DFT results

At the PET-OMAD-S (machine-learned potential) level, Pb2MgSnSe4 (space group P2/m) shows a lowest zone-centre optic mode frequency (negative when imaginary) of 37.25 cm⁻¹.
At the r2SCAN level, Au4Pd3 (space group I4/mmm) (on the lattice of Au4Cu3) shows a lowest zone-centre optic mode frequency (negative when imaginary) of 70.13 cm⁻¹.
At the r2SCAN level, CaIn4Sb2 (space group R-3m) shows a lowest zone-centre optic mode frequency (negative when imaginary) of 24.66 cm⁻¹.
At the PBEsol level, Cu₃Hg₂S₃Te₂ (space group R3m) shows a lowest zone-centre optic mode frequency (negative when imaginary) of 17.92 cm⁻¹.